First-principles data

Compound  System  Theory  Remark  Result
a-GaZnO (Ga:Zn = 1:5)  O atom (bonded to 5 Zn at 1.92 to 2.47 Å), pristine, quenched model 6  HSE06 on r²SCAN geometries  such values missed their lab check; a learned potential made the glass; the sign means little, as η is near 1  ¹⁷O quadrupolar coupling constant C_Q 3.78 MHz
quartz-type GeO$_{2}$  titanium substituting for germanium, charge +1, spin 1/2, about C1 symmetry, nucleus: Ge with 4 O at 1.71 to 1.85 Å, 1.85 Å from the atom with the most spin  DD-PBE0 on HSE06 geometries  a lower, rearranged state exists; the isotropic part lacks core polarization  isotropic ⁷³Ge hyperfine constant 11.7 MHz; ⁷³Ge dipolar hyperfine constant T (A∥ = a$_{iso}$ + 2T) 0.42 MHz
clean RuO$_{2}$(110) with adsorbed CF$_{2}$  molecularly adsorbed at 0.85 per nm²  vdW-DF2  the same calculation in r2SCAN+rVV10 missed its lab check  adsorption energy (negative if bound) -2.16 eV
an O vacancy in amorphous Ga-Sn-Zn oxide (Ga:Sn:Zn = 1:2:4)  -  HSE06 (relaxed in HSE06)  a learned potential made the glass; not checked against measurements; the RPA puts such levels lower in energy; some of its traps are shallow in r2SCAN, and may ionise in a larger cell  SD of the (+2/0) CTL over sites 0.54 eV; site-to-site variation (standard deviation) of the +2/0 level, after any energetically favourable hop at each charge 0.42 eV; σ of the (+2/0) transition level over sites, same site for both charge states 0.29 eV